Relaxed structures from a DFT study of Tl on Si's site at the 90° Shockley partial in Si (Fd-3m)

They can include metastable forms and reference structures, such as a clean host or a free molecule. Learned potentials proposed many of the starting structures, and made any amorphous part.

The defect in the dipole's cell (Si575Tl), relaxed in r2SCAN:
576
Lattice="18.8602 -18.9094 0.0129 21.0645 18.9094 -0.0214 0 0 15.3992" pbc="T T T"
Si 19.647 -16.149 0.016
Si 21.836 -15.348 0.019
Si 15.066 -12.996 0.017
Si 21.738 -12.99 0.013
Si 17.288 -12.202 0.016
Si 23.924 -12.161 0.012
Si 17.262 -9.834 0.013
Si 23.899 -9.819 0.009
Si 19.487 -9.052 0.01
Si 19.518 -6.69 0.011
Si 26.128 -6.698 0.001
Si 8.259 -5.88 0.009
Si 15.069 -5.892 0.005
Si 21.744 -5.902 0.008
Si 28.341 -5.93 0.023
Si 28.387 -3.584 0.033
Si 15.167 -3.527 0.004
Si 21.848 -3.542 0.008
Si 3.683 -2.758 0.019
Si 17.44 -2.755 0.005
Si 24.08 -2.755 0
Si 17.737 -0.405 0.013
Si 1.086 0.396 0.028
Si 19.974 0.397 -0.005
Si 20.256 2.748 0.006
Si 7.343 2.791 0.001
Si 13.745 2.895 0.017
Si 29.279 3.422 0.036
Si 22.504 3.542 0.006
Si 15.953 3.605 0.007
Si 29.365 5.827 0.026
Si 16.016 5.941 0.01
Si 22.618 5.901 0.004
Si 18.227 6.709 0.004
Si 24.862 6.675 0.007
Si 31.602 6.691 -0.01
Si 24.895 9.043 0.003
Si 11.644 9.063 -0.008
Si 18.25 9.056 0.006
Si 13.85 9.826 0.027
Si 20.459 9.845 -0.001
Si 27.13 9.827 0.014
Si 20.425 12.201 -0.004
Si 27.104 12.204 0.001
Si 16.022 12.944 -0.009
Si 22.634 12.992 -0.005
Si 22.538 15.352 -0.008
Si 18.117 16.115 -0.014
Si 3.35 -0.399 0.08
Si 7.631 0.428 0.071
Si 13.827 12.159 0.06
Si 30.601 -2.842 0.162
Si 13.349 0.613 0.263
Si 31.143 -0.596 0.678
Si 11.135 0.617 1.255
Si 33.362 -0.578 1.663
Si 11.719 -3.424 1.806
Si 10.579 2.868 1.76
Si 16.324 -16.152 1.938
Si 18.526 -15.351 1.942
Si 18.418 -12.992 1.938
Si 25.025 -12.958 1.923
Si 13.899 -12.215 1.936
Si 20.626 -12.202 1.936
Si 13.912 -9.836 1.929
Si 20.593 -9.844 1.933
Si 27.188 -9.817 1.908
Si 29.407 -9.092 1.927
Si 9.431 -9.035 1.943
Si 16.143 -9.041 1.939
Si 22.801 -9.047 1.934
Si 29.403 -6.772 1.934
Si 16.174 -6.671 1.941
Si 22.826 -6.698 1.933
Si 9.433 -6.633 1.93
Si 18.418 -5.898 1.938
Si 25.04 -5.921 1.926
Si 11.686 -5.823 1.869
Si 25.121 -3.573 1.928
Si 4.835 -3.536 1.948
Si 18.52 -3.536 1.941
Si 33.752 -2.876 1.93
Si 14.056 -2.7 1.909
Si 20.769 -2.749 1.931
Si 27.565 -0.468 1.884
Si 21.044 -0.397 1.914
Si 23.314 0.39 1.865
Si 37.71 0.395 1.912
Si 23.615 2.74 1.92
Si 4.082 2.761 1.933
Si 16.965 2.756 1.937
Tl 32.667 3.343 1.91
Si 19.19 3.545 1.934
Si 25.906 3.487 1.917
Si 6.233 3.609 1.905
Si 12.713 3.73 1.921
Si 19.298 5.901 1.93
Si 25.988 5.865 1.922
Si 12.735 6.037 1.932
Si 32.713 5.953 1.918
Si 14.951 6.739 1.936
Si 21.522 6.694 1.929
Si 8.344 6.769 1.863
Si 28.268 9.029 1.938
Si 14.954 9.066 1.947
Si 21.558 9.055 1.928
Si 17.155 9.847 1.93
Si 23.783 9.843 1.926
Si 17.118 12.19 1.928
Si 23.758 12.209 1.924
Si 19.315 12.98 1.923
Si 25.981 13.007 1.926
Si 19.217 15.328 1.915
Si 21.401 16.141 1.915
Si 21.083 18.501 1.923
Si 31.596 -6.005 2.022
Si 27.331 -2.812 1.957
Si 7.058 -2.705 1.956
Si 14.529 -0.372 2.01
Si 4.481 0.414 1.999
Si 16.746 0.401 1.962
Si 30.187 2.579 2.038
Si 28.25 6.629 1.96
Si 31.58 -3.679 2.092
Si 6.793 -0.339 2.106
Si 29.738 0.292 2.316
Si 11.234 -0.341 3.462
Si 34.295 0.32 3.703
Si 9.472 3.684 3.695
Si 26.089 -9.071 3.84
Si 12.775 -9.026 3.847
Si 12.792 -6.628 3.826
Si 10.658 -2.648 3.754
Si 24.284 -0.407 3.828
Si 36.586 -0.436 3.793
Si 1.106 0.403 3.845
Si 26.499 0.365 3.782
Si 13.686 2.783 3.828
Si 22.517 3.538 3.846
Si 22.629 5.902 3.849
Si 9.451 6.009 3.765
Si 24.876 6.681 3.845
Si 24.912 9.058 3.847
Si 20.417 12.19 3.85
Si 27.147 12.251 3.847
Si 22.624 12.983 3.847
Si 22.521 15.34 3.841
Si 18.12 16.131 3.841
Si 19.653 -16.146 3.868
Si 21.84 -15.343 3.868
Si 15.06 -13.01 3.852
Si 21.733 -12.991 3.861
Si 17.284 -12.214 3.86
Si 23.927 -12.195 3.857
Si 23.889 -9.851 3.856
Si 10.535 -9.842 3.883
Si 17.263 -9.846 3.858
Si 19.486 -9.06 3.858
Si 19.519 -6.699 3.857
Si 26.091 -6.743 3.851
Si 28.307 -6.042 3.856
Si 15.054 -5.866 3.864
Si 21.742 -5.906 3.857
Si 8.322 -5.8 3.865
Si 28.326 -3.736 3.865
Si 34.818 -3.608 3.879
Si 15.127 -3.49 3.871
Si 21.844 -3.55 3.854
Si 8.31 -3.386 3.854
Si 3.658 -2.767 3.864
Si 24.068 -2.762 3.85
Si 17.419 -2.741 3.867
Si 3.337 -0.407 3.869
Si 17.721 -0.392 3.923
Si 13.43 0.426 3.901
Si 19.992 0.396 3.873
Si 20.268 2.748 3.856
Si 26.944 2.701 3.902
Si 34.084 2.654 3.948
Si 7.299 2.894 3.856
Si 36.25 3.529 3.859
Si 15.901 3.554 3.857
Si 29.358 5.819 3.912
Si 15.993 5.906 3.86
Si 18.209 6.687 3.853
Si 31.602 6.679 3.86
Si 11.644 6.774 3.852
Si 18.239 9.038 3.851
Si 11.639 9.094 3.859
Si 13.858 9.817 3.878
Si 20.448 9.834 3.853
Si 27.151 9.858 3.855
Si 13.842 12.14 3.91
Si 16.022 12.959 3.862
Si 30.462 -2.874 4.028
Si 29.261 3.415 3.996
Si 7.704 0.603 4.122
Si 29.895 -0.628 4.531
Si 9.908 0.608 5.123
Si 27.685 -0.62 5.527
Si 10.448 2.851 5.627
Si 11.71 -3.432 5.739
Si 33.417 -0.447 5.715
Si 37.711 0.397 5.707
Si 8.358 6.748 5.715
Si 21.11 18.509 5.746
Si 16.34 -16.149 5.796
Si 18.54 -15.354 5.803
Si 18.415 -12.995 5.788
Si 25.023 -12.944 5.796
Si 13.94 -12.208 5.78
Si 20.623 -12.206 5.788
Si 13.913 -9.831 5.769
Si 20.588 -9.85 5.786
Si 27.194 -9.829 5.761
Si 22.795 -9.06 5.78
Si 29.4 -9.066 5.795
Si 9.422 -9.024 5.8
Si 16.148 -9.049 5.78
Si 16.179 -6.681 5.778
Si 22.815 -6.713 5.783
Si 29.396 -6.745 5.803
Si 9.429 -6.63 5.794
Si 31.601 -6.006 5.845
Si 18.422 -5.906 5.781
Si 25.025 -5.945 5.777
Si 11.68 -5.828 5.764
Si 4.819 -3.552 5.781
Si 25.085 -3.61 5.78
Si 18.528 -3.547 5.781
Si 27.294 -2.901 5.771
Si 20.777 -2.753 5.781
Si 33.702 -2.805 5.788
Si 7.029 -2.707 5.771
Si 14.016 -2.694 5.819
Si 21.057 -0.403 5.793
Si 4.32 0.408 5.821
Si 16.586 0.407 5.846
Si 23.293 0.4 5.776
Si 16.952 2.75 5.785
Si 4.083 2.773 5.782
Si 23.577 2.752 5.791
Si 19.186 3.538 5.777
Si 25.841 3.526 5.797
Si 32.878 3.497 5.805
Si 6.241 3.63 5.799
Si 12.66 3.585 5.753
Si 12.704 5.93 5.763
Si 19.296 5.897 5.778
Si 25.97 5.893 5.783
Si 32.784 5.877 5.764
Si 14.916 6.696 5.785
Si 21.524 6.685 5.775
Si 28.23 6.661 5.806
Si 14.938 9.036 5.8
Si 21.557 9.046 5.775
Si 28.258 9.05 5.789
Si 17.146 9.816 5.776
Si 23.783 9.831 5.773
Si 17.122 12.158 5.772
Si 23.753 12.197 5.769
Si 19.31 12.982 5.774
Si 25.974 12.992 5.771
Si 19.22 15.338 5.77
Si 21.408 16.144 5.768
Si 31.575 -3.685 5.9
Si 6.528 -0.373 5.883
Si 14.264 -0.333 5.947
Si 30.638 2.679 5.876
Si 31.231 0.368 6.164
Si 9.815 -0.372 7.308
Si 26.773 0.33 7.541
Si 10.409 -2.68 7.597
Si 24.45 -0.41 7.641
Si 34.517 0.373 7.598
Si 9.47 3.677 7.585
Si 9.443 5.999 7.641
Si 19.662 -16.148 7.725
Si 21.847 -15.345 7.723
Si 15.07 -12.997 7.712
Si 21.74 -12.988 7.713
Si 17.292 -12.203 7.715
Si 23.926 -12.16 7.712
Si 10.547 -9.864 7.714
Si 17.261 -9.837 7.711
Si 23.9 -9.818 7.709
Si 12.783 -9.053 7.696
Si 19.486 -9.052 7.711
Si 26.108 -9.037 7.686
Si 12.812 -6.667 7.675
Si 19.518 -6.691 7.712
Si 26.128 -6.697 7.701
Si 8.257 -5.874 7.715
Si 15.068 -5.897 7.705
Si 21.745 -5.902 7.709
Si 28.341 -5.931 7.724
Si 28.384 -3.586 7.732
Si 34.808 -3.639 7.687
Si 8.183 -3.504 7.701
Si 15.165 -3.53 7.705
Si 21.851 -3.542 7.71
Si 3.683 -2.758 7.72
Si 17.438 -2.757 7.706
Si 24.085 -2.753 7.702
Si 17.734 -0.407 7.714
Si 36.727 -0.409 7.66
Si 1.091 0.397 7.73
Si 19.971 0.396 7.697
Si 20.249 2.747 7.711
Si 27.022 2.693 7.666
Si 34.013 2.708 7.73
Si 7.346 2.792 7.699
Si 13.743 2.895 7.716
Si 29.337 3.427 7.739
Si 22.495 3.542 7.714
Si 36.23 3.546 7.7
Si 15.951 3.606 7.706
Si 29.364 5.826 7.718
Si 16.015 5.941 7.71
Si 22.617 5.901 7.706
Si 31.612 6.641 7.691
Si 11.648 6.741 7.683
Si 18.226 6.71 7.703
Si 24.862 6.677 7.709
Si 24.893 9.045 7.705
Si 11.644 9.063 7.692
Si 18.249 9.056 7.705
Si 13.851 9.825 7.726
Si 20.458 9.846 7.7
Si 27.128 9.827 7.715
Si 20.425 12.201 7.698
Si 27.104 12.204 7.702
Si 16.024 12.937 7.69
Si 22.634 12.993 7.695
Si 22.538 15.353 7.693
Si 18.105 16.134 7.688
Si 3.354 -0.399 7.781
Si 7.632 0.429 7.77
Si 13.827 12.158 7.759
Si 30.598 -2.853 7.858
Si 13.348 0.613 7.962
Si 31.139 -0.607 8.356
Si 11.134 0.617 8.954
Si 33.345 -0.606 9.359
Si 11.718 -3.425 9.506
Si 10.579 2.868 9.46
Si 16.328 -16.144 9.639
Si 18.533 -15.345 9.642
Si 18.424 -12.987 9.637
Si 25.027 -12.957 9.622
Si 13.897 -12.258 9.636
Si 20.632 -12.197 9.636
Si 13.891 -9.864 9.629
Si 20.597 -9.84 9.633
Si 27.189 -9.818 9.607
Si 16.131 -9.063 9.638
Si 29.407 -9.094 9.627
Si 9.432 -9.042 9.642
Si 22.806 -9.041 9.634
Si 29.402 -6.775 9.634
Si 16.165 -6.687 9.641
Si 22.834 -6.69 9.633
Si 9.434 -6.636 9.63
Si 18.411 -5.908 9.637
Si 25.05 -5.908 9.626
Si 11.686 -5.824 9.569
Si 25.14 -3.556 9.629
Si 4.836 -3.535 9.648
Si 18.516 -3.543 9.641
Si 33.748 -2.897 9.628
Si 20.767 -2.752 9.631
Si 14.054 -2.701 9.608
Si 21.043 -0.4 9.614
Si 27.613 -0.427 9.585
Si 23.315 0.388 9.564
Si 37.712 0.404 9.613
Si 23.618 2.739 9.619
Si 4.094 2.763 9.632
Si 16.959 2.756 9.637
Si 32.733 3.385 9.627
Si 19.181 3.546 9.634
Si 25.915 3.487 9.616
Si 6.242 3.611 9.604
Si 12.713 3.73 9.621
Si 32.719 5.802 9.619
Si 19.296 5.901 9.63
Si 25.99 5.865 9.622
Si 12.735 6.037 9.632
Si 14.95 6.739 9.635
Si 21.521 6.695 9.629
Si 8.345 6.769 9.562
Si 28.268 9.026 9.638
Si 14.954 9.066 9.647
Si 21.556 9.055 9.627
Si 17.156 9.844 9.63
Si 23.78 9.845 9.626
Si 17.12 12.186 9.628
Si 23.757 12.21 9.624
Si 19.312 12.987 9.623
Si 25.98 13.007 9.626
Si 19.21 15.34 9.614
Si 21.398 16.143 9.615
Si 21.084 18.503 9.624
Si 31.595 -6.009 9.722
Si 27.357 -2.785 9.658
Si 7.057 -2.7 9.655
Si 14.526 -0.373 9.709
Si 4.486 0.415 9.699
Si 16.743 0.401 9.661
Si 30.382 2.647 9.732
Si 28.254 6.625 9.66
Si 31.572 -3.684 9.792
Si 6.795 -0.336 9.806
Si 29.812 0.338 10.024
Si 11.233 -0.341 11.161
Si 34.252 0.338 11.375
Si 9.474 3.684 11.396
Si 26.091 -9.068 11.539
Si 12.775 -9.032 11.546
Si 12.791 -6.632 11.524
Si 24.074 -2.759 11.549
Si 10.658 -2.646 11.453
Si 24.294 -0.404 11.524
Si 36.568 -0.415 11.484
Si 1.112 0.404 11.542
Si 26.512 0.37 11.476
Si 33.983 2.707 11.508
Si 13.683 2.783 11.528
Si 22.511 3.538 11.538
Si 36.216 3.529 11.534
Si 22.628 5.902 11.547
Si 9.451 6.009 11.465
Si 24.876 6.682 11.543
Si 24.911 9.059 11.544
Si 20.416 12.191 11.546
Si 27.147 12.251 11.545
Si 22.623 12.983 11.546
Si 22.521 15.341 11.539
Si 18.108 16.146 11.538
Si 19.67 -16.144 11.558
Si 21.851 -15.34 11.563
Si 15.064 -13.012 11.557
Si 21.737 -12.989 11.561
Si 17.288 -12.215 11.56
Si 23.929 -12.192 11.557
Si 10.545 -9.87 11.564
Si 17.261 -9.848 11.558
Si 23.892 -9.848 11.555
Si 19.486 -9.06 11.557
Si 19.52 -6.7 11.557
Si 26.094 -6.74 11.551
Si 28.31 -6.038 11.555
Si 15.052 -5.871 11.563
Si 21.744 -5.905 11.556
Si 8.32 -5.794 11.558
Si 28.331 -3.73 11.565
Si 34.817 -3.617 11.576
Si 15.125 -3.493 11.569
Si 21.848 -3.549 11.552
Si 8.309 -3.382 11.551
Si 3.658 -2.768 11.563
Si 17.417 -2.743 11.566
Si 3.341 -0.407 11.567
Si 17.719 -0.394 11.621
Si 13.429 0.426 11.601
Si 19.989 0.395 11.571
Si 20.263 2.748 11.551
Si 26.985 2.699 11.579
Si 7.301 2.894 11.558
Si 15.898 3.554 11.558
Si 29.358 5.819 11.618
Si 15.992 5.906 11.56
Si 31.611 6.632 11.559
Si 18.208 6.687 11.554
Si 11.644 6.774 11.553
Si 18.238 9.038 11.552
Si 11.639 9.093 11.56
Si 13.858 9.817 11.579
Si 20.447 9.835 11.551
Si 27.15 9.858 11.554
Si 13.841 12.14 11.611
Si 16.023 12.952 11.56
Si 30.465 -2.867 11.73
Si 29.329 3.418 11.688
Si 7.705 0.604 11.823
Si 29.91 -0.614 12.239
Si 9.908 0.607 12.824
Si 27.69 -0.614 13.225
Si 10.448 2.851 13.329
Si 11.709 -3.432 13.437
Si 33.413 -0.454 13.401
Si 37.711 0.395 13.4
Si 8.357 6.748 13.415
Si 21.111 18.508 13.437
Si 16.343 -16.148 13.47
Si 18.541 -15.353 13.475
Si 18.416 -12.994 13.489
Si 25.023 -12.944 13.496
Si 13.941 -12.207 13.483
Si 20.624 -12.205 13.487
Si 13.913 -9.83 13.47
Si 20.589 -9.849 13.485
Si 27.194 -9.829 13.46
Si 22.796 -9.058 13.479
Si 29.4 -9.066 13.495
Si 9.421 -9.023 13.476
Si 16.148 -9.048 13.481
Si 16.179 -6.68 13.478
Si 22.817 -6.712 13.482
Si 29.396 -6.745 13.503
Si 9.428 -6.63 13.477
Si 31.6 -6.004 13.545
Si 18.422 -5.906 13.48
Si 25.027 -5.943 13.476
Si 11.68 -5.828 13.461
Si 4.82 -3.552 13.479
Si 25.088 -3.607 13.479
Si 18.529 -3.547 13.479
Si 27.298 -2.897 13.471
Si 20.777 -2.752 13.478
Si 33.701 -2.809 13.478
Si 7.029 -2.707 13.469
Si 14.016 -2.694 13.517
Si 21.058 -0.402 13.488
Si 4.321 0.408 13.521
Si 16.586 0.407 13.545
Si 23.294 0.401 13.469
Si 16.952 2.75 13.484
Si 4.084 2.773 13.481
Si 23.58 2.752 13.472
Si 19.186 3.538 13.476
Si 25.844 3.525 13.467
Si 32.882 3.499 13.46
Si 6.241 3.63 13.5
Si 12.659 3.585 13.455
Si 12.704 5.93 13.463
Si 19.296 5.897 13.477
Si 25.971 5.892 13.478
Si 32.786 5.878 13.483
Si 14.916 6.696 13.485
Si 21.524 6.685 13.473
Si 28.231 6.661 13.513
Si 14.937 9.036 13.5
Si 21.557 9.046 13.473
Si 28.258 9.05 13.485
Si 17.146 9.816 13.478
Si 23.783 9.831 13.472
Si 17.121 12.159 13.474
Si 23.753 12.197 13.468
Si 19.31 12.981 13.469
Si 25.974 12.992 13.469
Si 19.22 15.336 13.46
Si 21.408 16.144 13.464
Si 31.572 -3.683 13.603
Si 6.528 -0.373 13.582
Si 14.264 -0.333 13.646
Si 30.644 2.682 13.604
Si 31.237 0.372 13.886
Si 9.814 -0.373 15.009
Si 26.76 0.329 15.237
Si 10.409 -2.681 15.296
Si 24.442 -0.412 15.337
Si 34.552 0.334 15.263
Si 26.987 2.696 15.345
Si 34.117 2.651 15.29
Si 9.467 3.676 15.287
Si 9.442 5.999 15.342
Si 10.536 -9.834 15.394
Si 12.783 -9.046 15.396
Si 26.107 -9.037 15.385
Si 12.814 -6.663 15.372
Si 34.808 -3.63 15.387
Si 8.184 -3.508 15.397
Si 36.748 -0.437 15.352
Si 36.269 3.545 15.37
Si 11.647 6.741 15.383
